1. H_i in a-In-Zn-O (In:Zn = 1:2), 156-atom sample no. 5, Fermi level at the conduction band minimum, against ½H2: HSE06 hybrid DFT (remark: a learned potential made the glass; not checked against measurements) minimum formation energy among the sites for charge +1 -1.29 eV, lowest formation energy over sites at charge -1, considering only hydride configurations at -1 1.05 eV
2. β-Si3N4(0001) with 6.0 NH2 and 6.0 NH per nm², band of the Si-C stretch of CH3 bonded to Si (mixed with the rock of CH3 bonded to Si; bend of NH bonded to two Si; one mode per cell) at the reacting site after the step N-H* + SiMe3Cl → N-SiMe3* + HCl, 1.5 nm² cell: r2SCAN+rVV10 (remark: the product may have lower forms; less sure, as it couples to atoms that were held) proportion of the band due to the named motion 29 %
3. Hf(CH3)2Cp2 adsorbed on Hf/N-terminated HfN(100): rev-vdW-DF2 (remark: this method missed its lab check on binding energies; the program warned about an electronic state) harmonic Gibbs free energy of adsorption at 10 Pa and 200 °C 0.28 eV, harmonic Gibbs free energy of adsorption at 10 Pa and 300 °C 0.55 eV, harmonic Gibbs free energy of adsorption at 10 Pa and 400 °C 0.82 eV
4. freestanding (111)-oriented brookite (Pbca) TiO2 film 5 cation layers thick, indexed on a 9.2 × 5.4 × 5.1 Å cell, bare: one-shot HSE06 on r2SCAN+rVV10 orbitals and geometries (remark: not checked against measurements; one-shot gaps come out too wide in this compound; the k-mesh can miss a band edge) electron affinity χ (two-surface average) 3.96 eV, calculated electronic band gap (counting any surface states) 4.33 eV
5. t-PbTiO3(001) (space group P4mm) between Ir-terminated IrAl(001) electrodes in short circuit, 16 cation planes thick, ending in TiO2 below and PbO above, CsCl-type IrAl strained to fit the film, abrupt single-domain model: spin-polarized r2SCAN+rVV10 on geometries relaxed without spin (remark: not checked against measurements; the electrode is strained by up to 8.3%) [E(P↑) − E(P↓)]/A -0.76 J/m^2
6. interstitial Cl in non-crystalline InGaZnO4, mean over sites, Fermi level at the conduction band minimum, against ½Cl2: r2SCAN meta-GGA (remark: a learned potential made the glass; not checked against measurements) formation energy in charge state -1 -0.81 eV
7. MoSi2 (molybdenum disilicide) in I4/mmm, Sn diffusing by the vacancy mechanism, on Si's site, paired with a vacancy of Si, rich limits set by the pure elements or spontaneous vacancies, ignoring other compounds: PBEsol on r2SCAN geometries (remark: the same calculation in r2SCAN missed its lab check; may not be converged with the cell's size; diffusion in real samples may be far faster) activation energy of diffusion with equilibrium vacancies, Mo-rich 2.04 eV, activation energy of diffusion with equilibrium vacancies, Si-rich 2.94 eV
8. solution-phase reaction Si(OH)(CH3)(SiH3)2 + HF → SiF(OH)(CH3)(SiH3) + SiH4 (solvent: water), undissociated molecules at 1 mol/L in pure water, no explicit solvent: DLPNO-CCSD(T)/CBS//B3LYP-D4 plus ωB97M-V/SMD solvation (remark: checked against only a few measurements; the continuum hydrates HF too weakly) reaction free energy at 25 °C -148.1 kJ mol⁻¹
9. gas-phase dissociative electron attachment e⁻ + Ta(NtBu)(NH2)2 → Ta(NH2)2 + NtBu⁻: ωB97M-V//ωB97X-D3(BJ) (remark: not checked against measurements) thermodynamic energy threshold E_thr at 0 K 5.60 eV
10. methylated amorphous SiO2 (a model of SiOCH), with 2.8 Si-CH3 and 1.4 OH per nm², reaction O-H* + Ru(dmbd)(CO)3 → O-Ru(CO)3(dmbd·H)* (Ru(dmbd)(CO)3 = tricarbonyl(2,3-dimethylbutadiene)ruthenium) at a full inhibitor layer of acetic acid (bound by AcOH + OH* → C2H3O2* + H2O; 0.7 per nm²), 1.45 nm² cell: optB88-vdW//r2SCAN+rVV10 (remark: not checked against measurements; one patch of a glass that a learned potential made; the slab may have a lower form) reaction energy from the separated reactants to the adsorbed products 1.26 eV
11. the gas-phase dissociative electron attachment e⁻ + SiPhF2 → SiF2 + Ph⁻: B2GP-PLYP-D3(BJ)//ωB97X-D3(BJ) (remark: not checked against measurements) thermodynamic energy threshold E_thr at 0 K 1.22 eV
12. MoP in P-6m2: PBEsol + Boltzmann transport (remark: the same calculation in r2SCAN missed its lab check) EMFP at 295 K, ∥ a (ρλ product / phonon-limited resistivity) 11.1 nm, phonon-limited electron mean free path at 295 K along the c axis, calculated as ρλ divided by the phonon-limited resistivity 10.9 nm, λe along a (current-weighted, T = 295 K) 11.4 nm, current-weighted average electronic mean free path in the c direction at 295 K 11.7 nm
13. the gas-phase dissociative ionization e⁻ + (CF3)2C=CH2 → (CF3)2CCH⁺ + H + 2 e⁻, parent molecule: hexafluoroisobutene: ωB97M-V//ωB97X-D3(BJ) thermodynamic energy threshold E_thr at 0 K 14.46 eV
14. process IrO(OH)(g) + e⁻ → Ir(OH)(g) + O⁺(g) + 2e⁻: ωB97M-V//ωB97X-D3(BJ) (remark: not checked against measurements; includes a large, rough spin-orbit shift) thermodynamic energy threshold E_thr at 0 K 19.35 eV
15. polar orthorhombic (Pca21) ZrO2 with Ba on 3.12% of the cation sites and compensating vacancies on 1.56% of the O sites, stress-free, one quasi-random Zr31BaO63 cell, lowest unconstrained path found for polarization reversal in 32 formula units: HSE06 on r2SCAN+rVV10 geometries (remark: not checked against measurements) activation barrier for ferroelectric switching 41.3 meV per formula unit
16. the gas-phase dissociative ionization e⁻ + PFCl2 → PFCl⁺ + Cl + 2 e⁻: CCSD(T)//ωB97X-D3(BJ) (remark: not checked against measurements) thermodynamic energy threshold E_thr at 0 K 12.11 eV
17. gaseous Re(NH2), name: amidorhenium: binary-encounter-Bethe (BEB) theory on Hartree-Fock orbitals with an ωB97M-V threshold (remark: not checked against measurements; Hartree-Fock's electronic state may differ from DFT's) total electron-impact ionization cross section Q_ion(50 eV) 8.15 Å², total electron-impact ionization cross section Q_ion(70 eV) 8.31 Å², total electron-impact ionization cross section Q_ion(100 eV) 7.94 Å², total electron-impact ionization cross section Q_ion(200 eV) 6.24 Å², total electron-impact ionization cross section Q_ion(500 eV) 3.66 Å², total electron-impact ionization cross section Q_ion(1000 eV) 2.22 Å²
18. e + RuF2(NH2) → NH2 + RuF2+ + 2e (dissociative ionization, gas phase): PBE0-D3(BJ)//ωB97X-D3(BJ) (remark: not checked against measurements; a ground state's spin is unsure) thermodynamic energy threshold E_thr at 0 K 12.38 eV
19. Ni(acac)2 adsorbed on bare NiSi(010), in the setting Pnma, whose b is the shortest axis, coverage 0.44 per nm², intact: vdW-DF2 (remark: the thin slab distorts; the surface is metastable, as it has a lower form) shortest bond from adsorbate O to surface Si 1.74 angstrom
20. the gas-phase reaction SiH3(OPh) → SiH3 + OPh: PBE0-D3(BJ) length of the Si-O bond to the dissociating ligand before dissociation 1.654 angstrom, total WMBO to the leaving ligand 0.76, k_rel (relaxed force constant) of the bond undergoing dissociation 436 N/m, Σq_Bader over the atoms of the leaving ligand, reactant state -0.83 e, vertical bond dissociation energy, electronic energy only 410 kJ mol⁻¹
21. anatase TiO2 co-doped with 2 Al substituting for Ti and 2 interstitial H per 8 formula units, lowest arrangement found, stress-free: DFT (PBEsol) (remark: the same calculation in r2SCAN+rVV10 missed its lab check; these methods wrongly put other TiO2 phases below rutile) energy with the rutile phase taken as zero -11.7 meV per formula unit
22. periodic bulk crystal of YF3 in Pnma, etch reaction YF3(s) + 2 H2(g) → YH2F(g) + 2 HF(g): HSE06-D3(BJ)//r2SCAN+rVV10 (remark: only r2SCAN+rVV10 has a lab check's verdict) ΔE_rxn per atom removed (overall reaction) 9.06 eV
23. bare Mo(110), reaction MoO2Cl2 → MoOCl2* + O* at a full inhibitor layer of aniline (bound by aniline → C6H6N* + ½ H2; 2.6 per nm²), 1.54 nm² cell, gas at 10 Pa: transition-state theory on r2SCAN+rVV10 (remark: not checked against measurements; the inhibitors move aside, over an unknown barrier; with estimated vibrations) log10 of the backward rate constant (s⁻¹) at 400 °C 11.3
24. tetragonal barium titanium oxide in P4mm, Fe incorporated on the Ba sublattice (Fe_Ba): r2SCAN meta-GGA (remark: the perfect host is probably unstable at 0 K) nearest-neighbor Fe-O distance (charge state +2) 1.82 angstrom, Fe displacement from the ideal lattice site, charge state +2 1.34 angstrom, nearest-neighbor Fe-O distance (charge state +1) 1.85 angstrom, Fe displacement from the ideal lattice site, charge state +1 1.44 angstrom, nearest-neighbor Fe-O distance (charge state 0) 2.02 angstrom, Fe displacement from the ideal lattice site, charge state 0 1.16 angstrom
25. amorphous-phase In2O3, H atom (neighbours In at 1.83 Å (which has 4 O), In at 2.23 Å (5 O); nearest O at 2.67 and 2.70 Å) at interstitial H (charge -1; as H on metal; nearest metals In at 1.8 Å, In at 2.2 Å, In at 2.8 Å, In at 3.4 Å and In at 3.5 Å): HSE06 on r2SCAN geometries (remark: such values missed their lab check, which had only other elements; a learned potential made the glass; usually not the lowest form at this charge) ²H QCC (C_Q) 0.038 MHz, η (EFG) 0.40
26. (110) surface of silicon with every outermost atom terminated by a single hydrogen atom, etch step (*Si)(*SiH)2SiF + HCl(g) → (*SiH)2SiClF + *SiH (HCl breaking the Si-Si back bond), 1.25 nm² cell: transition-state theory on RPBE//r2SCAN+rVV10 (remark: r2SCAN+rVV10 missed its lab check on barriers) log10 of the reaction rate per free site in s⁻¹ from the gas phase at 1 Torr and 25 °C -36.1, log10 of the reaction rate per free site in s⁻¹ from the gas phase at 1 Torr and 250 °C -19.3, log10 of the reaction rate per free site in s⁻¹ from the gas phase at 1 Torr and 600 °C -10.3
27. pristine GaAs(110), N atom (bonded to 2 C, and to Ga of the surface) of intact adsorbed pyridine, coverage 0.74 per nm²: HSE06 ΔSCF on r2SCAN+rVV10 geometries (remark: not checked against measurements; less sure, as electrons probably drifted into a level that the hole pulls down) core-level N 1s binding-energy shift (relative to N bonded to 2 C in gaseous pyridine) 0.31 eV
28. reaction Cu(acac)2* → Cu(acac)* + acac* on Al-terminated θ-CuAl2(001) precovered with 5.5 CH3 per nm², 1.83 nm² cell, acac: acetylacetonate: optB88-vdW//rev-vdW-DF2 (remark: the same calculation in rev-vdW-DF2 missed its lab check on clean surfaces' barriers; the saddle has no imaginary mode on a rigid slab; the surface itself rearranges; the layer rearranges into a higher form than its reference, and a lower one may exist; the clean surface's value is doubtful; it binds differently on the clean surface) ΔETS relative to the clean surface (gas-phase reference for both) 1.31 eV
29. amorphous Zn2SiO4, reaction Si-O + HF → Si-F + H-O of one molecule with one Si-O bond, at the bond with the lowest transition state found: rev-vdW-DF2 on r2SCAN+rVV10 geometries (remark: barely checked against measurements; a learned potential made the glass; probably about 0.2 eV too low, to judge by coupled cluster on molecules; the search is unsure in glasses with a metal; the molecule may have easier ways to react; a higher saddle may lie on the way; the molecule is no longer intact at the start) E_act with respect to the molecule's most favorable state next to the bond 0.44 eV
30. gaseous Si(OH)(OtBu)3, name: tris(tert-butoxy)(hydroxy)silane: ωB97X-D3(BJ) ZPE 10.832 eV
31. gaseous TaCl5(CO), name: carbonylpentachlorotantalum: ωB97M-V without VV10//ωB97X-D3(BJ) (remark: not checked against measurements) mean static electronic polarizability volume α′ 19.5 Å3
32. W substitutional at the Zr site of freestanding single-layer 1T-ZrS2: dielectric-dependent range-separated hybrid r2SCAN charge state with the lowest formation energy at midgap EF 0.00 e, most positive stable charge state 2 e, minimum stable charge state -1 e